Computed values

Os1 S1 Sb1 (space group #14), (100)-oriented surface, Sb termination above Os, from the bulk band edges
functional: r2SCAN
ionization potential: 4.90 eV

tetragonal Sr2ZnMoO6, (112)-oriented surface, 2 O termination above O, from the bulk band edges
functional: r2SCAN
ionization potential: 6.46 eV

Al3 C3 Y1 (space group #194), (0001)-oriented surface, a half layer of Y termination above C, from the bulk band edges
functional: r2SCAN
ionization potential: 2.11 eV

RbZn2(HPO4)(PO4) (space group P-1), (001) surface, ending in H over O and PO, from the bulk band edges
functional: r2SCAN
ionization potential: 6.20 eV

Mg2 N3 Ta1 (space group #36), (100)-oriented surface, Mg termination above N, from the bulk band edges
functional: HSE06
ionization potential: 5.45 eV

γ-manganese(IV) oxide (space group #12), (001)-oriented surface, O termination above O and Mn, from the bulk band edges
functional: r2SCAN+U
ionization potential: 7.89 eV

O13 P4 Y2 (space group #20), (100)-oriented surface, a half layer of O termination above 2 O, from the bulk band edges
functional: HSE06
ionization potential: 9.68 eV

Ag1 Fe1 O6 Se2 (space group #33), (100)-oriented surface, O termination above O, Se, O and Ag, from the bulk band edges
functional: r2SCAN+U
ionization potential: 8.97 eV